DFT results

CsCoF3 (R-3m) by r²SCAN → computed bandgap energy 1.7 eV
NdCr2AsO (I41/amd, No. 141) by r²SCAN (remark: 4f moments left out) → net magnetic moment μ 0.0 μB/atom